Simulation summary

According to DFT-r2SCAN, Gd2WO6 (P212121) has a bulk elastic modulus of 142 GPa.
According to DFT-r2SCAN, Ta₃Pd₂Se (tantalum palladium selenide) (P4/nmm, tetragonal) has a magnetic moment per atom of 0.00 μB/atom.